DFT results

r2SCAN+rVV10 gives one triplet O2 molecule in Al3O3N with an amorphous structure (at one cell's bottleneck, in a ring of 5 Al and 5 O atoms, centred 1.22 Å from the nearest atom of the undisturbed glass, closest contact O to O 1.98 Å) (remark: a learned potential made the glass; bonds of the glass change; the search can miss sites where the gas takes an electron or reacts; for the intact gas, which may also react with the glass; the gas is partly an ion, which semilocal DFT favours; some of the gas's spin passes to the glass; a lower path may be missing) a site-to-site jump distance across the barrier of 3.1 Å, a maximum net host-atom displacement Δr_max for the jump of 0.9 Å, an ETS − E(shallower site) for that single hop at coarser settings of 2.02 eV and a barrier height of that single hop above the lower of its two minima, at coarser numerical settings of 2.06 eV.
r2SCAN+rVV10 gives one NH3 molecule in borophosphosilicate glass with three B and two P to 14 Si (modelled as Si28B6P4O75) (at one cell's bottleneck, in a ring of 9 Si, 1 B, 2 P and 12 O atoms, centred 2.25 Å from the nearest atom of the undisturbed glass, closest contact H to O 2.10 Å) (remark: the glass is a bond-switching model; the barrier is only a lower bound for its path; a lower path may be missing) a site-to-site jump distance across the barrier of 2.2 Å, a maximum net host-atom displacement Δr_max for the jump of 0.3 Å, an ETS − E(shallower site) for that single hop at coarser settings of 0.22 eV and a barrier height of that single hop above the lower of its two minima, at coarser numerical settings of 0.59 eV.
r2SCAN+rVV10 predicts that one Cl2 molecule in TiSi2O6 with an amorphous structure (at one cell's bottleneck, in a ring of 4 Ti, 5 Si and 9 O atoms, centred 1.96 Å from the nearest atom of the undisturbed glass, closest contact Cl to O 2.65 Å) (remark: a learned potential made the glass; for the intact gas, which may also react with the glass) has a site-to-site jump distance across the barrier of 3.7 Å, a maximum net host-atom displacement Δr_max for the jump of 0.6 Å, an ETS − E(shallower site) for that single hop at coarser settings of 0.26 eV and a barrier height of that single hop above the lower of its two minima, at coarser numerical settings of 1.98 eV.
r2SCAN+rVV10 gives one N2 molecule in amorphous silicon nitride with excess silicon and 13 at.% incorporated H (SiN:H, simulated as Si52N56H16) (at one cell's bottleneck, in a ring of 8 Si and 6 N atoms, centred 1.22 Å from the nearest atom of the undisturbed glass, closest contact N to H 2.03 Å) (remark: the glass is a bond-switching model; for the intact gas, which may also react with the glass) a site-to-site jump distance across the barrier of 3.4 Å, a maximum net host-atom displacement Δr_max for the jump of 2.2 Å, an ETS − E(shallower site) for that single hop at coarser settings of 0.14 eV and a barrier height of that single hop above the lower of its two minima, at coarser numerical settings of 1.41 eV.
r2SCAN+rVV10 gives one Ne atom in GeSe2 with an amorphous structure (bottleneck geometry for a single cell: centre to nearest atom of the empty glass 2.06 Å, shortest guest–glass separation Ne···Se 2.75 Å) (remark: a learned potential made the glass; the top is approximate, as no saddle converged) a site-to-site jump distance across the barrier of 7.7 Å, a maximum net host-atom displacement Δr_max for the jump of 0.6 Å, an ETS − E(shallower site) for that single hop at coarser settings of 0.12 eV and a barrier height of that single hop above the lower of its two minima, at coarser numerical settings of 0.53 eV.
r2SCAN+rVV10 predicts that one Ne atom in Al2SiO5 with an amorphous structure (at one cell's bottleneck, in a ring of 2 Al, 3 Si and 5 O atoms, centred 1.62 Å from the nearest atom of the undisturbed glass, closest contact Ne to O 2.20 Å) (remark: a learned potential made the glass) has a site-to-site jump distance across the barrier of 5.4 Å, a maximum net host-atom displacement Δr_max for the jump of 0.3 Å, an ETS − E(shallower site) for that single hop at coarser settings of 1.53 eV and a barrier height of that single hop above the lower of its two minima, at coarser numerical settings of 1.62 eV.
r2SCAN+rVV10 predicts that one triplet O2 molecule in amorphous HfO2 (at one cell's bottleneck, in a ring of 4 Hf and 4 O atoms, centred 1.73 Å from the nearest atom of the undisturbed glass, closest contact O to O 2.17 Å) (remark: a learned potential made the glass; bonds of the glass change; the search can miss sites where the gas takes an electron or reacts; for the intact gas, which may also react with the glass; the gas is partly an ion, which semilocal DFT favours; some of the gas's spin passes to the glass; a lower path may be missing; the top is approximate, as no saddle converged) has a site-to-site jump distance across the barrier of 1.9 Å, a maximum net host-atom displacement Δr_max for the jump of 0.3 Å, an ETS − E(shallower site) for that single hop at coarser settings of 0.22 eV and a barrier height of that single hop above the lower of its two minima, at coarser numerical settings of 1.16 eV.